Computed values

We ran DFT-LDA on Y6As2PS3 [P-1] and found that its density of states within about 0.4 eV of the Fermi level is 0.311 states/eV per atom.
When a (100)-oriented BaAu surface [Pnma] (thickness t = 12.4 Å) is calculated with rMS-RPBEl, the work function is 1.75 eV.